Q: What does a fit to the RPA's screening (on r²SCAN's bands) give for CaZn$_{2}$Se$_{3}$ (space group Cc)?
A: The inverse range of the screening is 1.18 Å⁻¹.

Q: What does a fit to the RPA's screening (on r²SCAN's bands) give for Ag$_{2}$ZnSiO$_{4}$ (space group Pc)?
A: The inverse range of the screening is 1.41 Å⁻¹.

Task: estimate the a fit to the RPA's screening (on r²SCAN's bands) result for melilite-type Ca$_{2}$ZnSi$_{2}$O$_{7}$.
Answer: inverse range of the screening 1.42 Å⁻¹

Task: estimate the a fit to the RPA's screening (on r²SCAN's bands) result for Mg$_{2}$Ge$_{2}$As$_{3}$P (space group C2).
Answer: inverse range of the screening 1.16 Å⁻¹

Task: estimate the a fit to the RPA's screening (on r²SCAN's bands) result for Cu$_{2}$AlBSe$_{4}$ (space group I$\bar{4}$).
Answer: inverse range of the screening 1.27 Å⁻¹

Task: estimate the a fit to the RPA's screening (on r²SCAN's bands) result for Mg$_{3}$CdS$_{4}$ (space group P$\bar{4}$3m).
Answer: inverse range of the screening 1.21 Å⁻¹

Task: estimate the a fit to the RPA's screening (on r²SCAN's bands) result for orthorhombic Cu$_{2}$CdGeS$_{4}$.
Answer: inverse range of the screening 1.28 Å⁻¹

Task: estimate the a fit to the RPA's screening (on r²SCAN's bands) result for Ca$_{3}$InN$_{3}$ (space group P6$_{3}$/m).
Answer: inverse range of the screening 1.28 Å⁻¹

Q: What does a fit to the RPA's screening (on r²SCAN's bands) give for Sr$_{2}$CaBN$_{3}$ (space group P4/mmm)?
A: The inverse range of the screening is 1.31 Å⁻¹.

Q: What does a fit to the RPA's screening (on r²SCAN's bands) give for NbO(AsO4) (space group P4/n)?
A: The inverse range of the screening is 1.37 Å⁻¹.

Q: What does a fit to the RPA's screening (on r²SCAN's bands) give for Sr2ZnSi2O7 (space group P-421m)?
A: The inverse range of the screening is 1.40 Å⁻¹.

Q: What does a fit to the RPA's screening (on r²SCAN's bands) give for Ag$_{2}$GaAlTe$_{4}$ (space group I$\bar{4}$)?
A: The inverse range of the screening is 1.15 Å⁻¹.